cubic nickel monoaluminide (Pm-3m, No. 221), B_i defect, most stable site, B next to 2 Ni and 4 Al by r²SCAN => closest B-Ni contact 1.79 Å, closest B-Al contact 2.13 Å, distance between the B atom and the closest Ni site of the perfect lattice 1.43 Å